Calculated properties

1. ζ′-SnAu$_5$, point defect Mn$_\text{Au}$ (next to 9 Au and 3 Sn), 1 in every 20 substituted: HSE06 spin polarization near E$_F$ -8.51 %, maximum local spin moment 4.613 Bohr magnetons